DFT results

Q: What does r2SCAN meta-GGA give for bcc-W(110)/Si/bcc-W(110) with an interfacial Si areal density of 12.3 nm⁻² (listed from the bottom up, close-packed rows parallel) (remark: an idealized interface)?
A: The net Bader charge per area of the Si is -4.0 e/nm².